Calculated properties

We ran r2SCAN on ordered LiBr0.2I0.8 (I4/mmm, no. 139) and found that its effective mass of electrons is 0.35 m_0.